DFT results

Formula, Symmetry, Case, Theory, Remark, Result
LuPt₂Al, P6₃/mmc, -, r2SCAN, -, energy of formation -1.27 eV/atom
RbCaSb, P4/nmm, -, Boltzmann equation in r2SCAN, -, "share of the lattice thermal conductivity that is tunnelling between modes at 300 K by the Boltzmann equation in r2SCAN 4.02 %; ratio of the best direction's lattice thermal conductivity to the worst's at 300 K by the Boltzmann equation in r2SCAN 1.82; lattice thermal conductivity in r2SCAN at 300 K in the worst direction 0.93 W/(m K); mean width of the phonons, as a share of their frequency, at 300 K by the Boltzmann equation in r2SCAN 3.00 %; mean lattice thermal conductivity at 300 K by the Boltzmann equation in r2SCAN 1.44 W/(m K)"
MgBeSi₂P₄, I4̄, -, "AMSET without the carriers' screening of phonons (r2SCAN's bands fitted to HSE06's, with spin-orbit coupling)", -, share of polar phonons in the pure crystal's scattering of holes at 900 K 81 %; ratio of the best axis's peak power factor with holes at 900 K by AMSET to the worst axis's at that doping 1.1; peak power factor with holes at 900 K by AMSET along the best axis 44.3 μW/(cm K²); conductivity with 10¹⁹ holes per cm³ at 900 K by AMSET 23 S/cm; mobility with 10¹⁹ holes per cm³ at 900 K by AMSET 14 cm²/(V s)
Y₄Pd₃Ga₁₆, P4/mmm, -, PBEsol, -, energy of formation -0.62 eV/atom
CuHgAuSiS₄, I4̄, (001) face, r2SCAN, perhaps lowered by a distortion, surface energy 0.86 J/m2
MnPt, P4/mmm, -, r2SCAN, -, root-mean-square Fermi velocity 6.81 10⁵ m/s; plasma frequency along a 2.64 eV; plasma frequency along b 2.64 eV; plasma frequency along c 2.60 eV
BiAl(BO₃)₂, C2, -, r2SCAN, -, "electronic permittivity 2.97; lowest optical vibration at Γ 114 cm⁻¹; highest vibration at Γ, with the longitudinal shift 1492 cm⁻¹"
CoAs2, P21/c, -, r2SCAN, -, lattice thermal conductivity in its best direction at 300 K by the Boltzmann equation in r2SCAN 31.00 W/(m K)
Ti₃SnN₂, P6₃/mmc, -, r2SCAN, -, energy of formation -1.40 eV/atom
ZnSb₂F₈, C2/m, -, optB86b-vdW, -, energy of formation -2.38 eV/atom
AcPtAl, Pnma, -, r2SCAN, -, density 10.26 g/cm³; energy above competing phases 85 meV/atom; cohesive energy 5.29 eV/atom; states at Fermi level 0.61 per eV per atom
Nb₂NiSi₂, C2/m, -, r2SCAN, -, energy of formation -0.74 eV/atom